{"compound": "α-cristobalite SiO2(101) with 4.9 single silanols per nm²", "system": "reaction O-Al(OH)(OiPr)* + H2O → O-Al(OH)2* + iPrOH (co-reactant's ligand exchange; following O-H* + AlMe2(OiPr) → O-AlMe(OiPr)* + CH4 and then O-AlMe(OiPr)* + H2O → O-Al(OH)(OiPr)* + CH4; the grafted Al is bonded to one O and one OH of the surface), 1.63 nm² cell", "method": "HSE06-D3(BJ)//r2SCAN+rVV10 with a CCSD(T) cluster correction", "remark": "not checked against measurements", "adsorption energy before reaction (negative if bound) [eV]": -0.88, "reaction energy (from the separated reactants to the separated products) [eV]": 0.19, "reaction energy (from the separated reactants to the adsorbed products, before desorption) [eV]": -0.69, "desorption energy of the gaseous product [eV]": 0.88}
{"compound": "2×1-reconstructed Ge(100) with each dimer atom terminated by one H", "system": "reaction Ge-H* + ZrCp(NMe2)3 → Ge-NMe2* + ZrH(C5H5)(NMe2)2 (ligand's swap with surface hydrogen), 1.28 nm² slab cell", "method": "HSE06-D3(BJ)//r2SCAN+rVV10", "remark": "not checked against measurements", "adsorption energy before reaction (negative if bound) [eV]": -0.83, "reaction energy (from the separated reactants to the separated products) [eV]": 0.66, "reaction energy (from the separated reactants to the adsorbed products, before desorption) [eV]": 0.03, "desorption energy of the gaseous product [eV]": 0.64}
{"compound": "+1.5% biaxially strained clean GaAs(110)", "system": "reaction Ga(CH3)3(g) → Ga(CH3)2* + CH3* (dissociative adsorption; Ga(CH3)2 goes to the As atom and CH3 to the Ga atom) at two bonded surface atoms (bare Ga and bare As), 1.39 nm² slab cell", "method": "ωB97M-V//r2SCAN+rVV10", "remark": "not checked against measurements", "adsorption energy before reaction (negative if bound) [eV]": -0.96, "reaction energy (from the separated reactants to the product) [eV]": -1.51}
{"compound": "clean InP(110) surface", "system": "etch step HF(g) → F (on 1 In) + H (on 1 P) (HF splitting its H-F bond, starting over In and P), periodic slab with a lateral area of 1.47 nm²", "method": "r2SCAN+rVV10", "remark": "not checked against measurements", "adsorption energy before reaction (negative if bound) [eV]": -0.68, "reaction energy (from the separated reactants to the product) [eV]": -0.77, "energy of the same dissociation (from the separated reactants to its lowest product found, which may be bonded otherwise than in the equation) [eV]": -0.93}
{"compound": "(110) facet of MgF2", "system": "ligand transfer F* + AlCl3 → Cl* + AlFCl2, which hands Cl to a top Mg atom (originally bonded to 5 F), lateral cell area of 1.58 nm²", "method": "HSE06-D3(BJ)//r2SCAN+rVV10", "remark": "not checked against measurements", "adsorption energy before reaction (negative if bound) [eV]": -2.45}
{"compound": "NH2/H-terminated Si(100)-(2×1) (one of each per dimer, all NH2 on one side of the row)", "system": "etch step (*Si)2(*SiH)Si(NH2) + HF(g) → (*Si)(*SiH)SiF(NH2) + *SiH (HF breaking the Si-Si back bond), periodic slab with a lateral area of 1.18 nm²", "method": "RPBE//r2SCAN+rVV10", "remark": "not checked against measurements", "adsorption energy before reaction (negative if bound) [eV]": -0.50, "reaction energy (from the separated reactants to the product) [eV]": -0.18, "reaction energy (from the separated reactants to the product, at the best site found) [eV]": -0.33}
{"compound": "clean AlN(11-20)", "system": "reaction N2H4(g) → N2H3* + H* (dissociative adsorption; N2H3 goes to the Al atom and H to the N atom) at two bonded surface atoms (bare Al and bare N), 1.07 nm² cell", "method": "RPBE//r2SCAN+rVV10", "remark": "not checked against measurements", "adsorption energy before reaction (negative if bound) [eV]": -1.53, "reaction energy (from the separated reactants to the product) [eV]": -1.17, "reaction energy (from the separated reactants to the product, at the best site found) [eV]": -1.51}
{"compound": "otherwise clean GaN(11-20)", "system": "reaction H2O(g) + C2H5* → OH* + C2H6(g) (exchange with a surface group; the molecule's H atom bonds to the surface group's C atom, and the rest of the molecule stays on the surface) at a surface Ga atom, a neighbouring N bears H, 1.14 nm² cell", "method": "HSE06-D3(BJ)//r2SCAN+rVV10", "remark": "not checked against measurements", "adsorption energy before reaction (negative if bound) [eV]": -1.48, "reaction energy (from the separated reactants to the separated products) [eV]": -0.05, "reaction energy (from the separated reactants to the separated products, at the best site found) [eV]": -0.85, "reaction energy (from the separated reactants to the adsorbed products, before desorption) [eV]": -0.61, "desorption energy of the gaseous product [eV]": 0.56}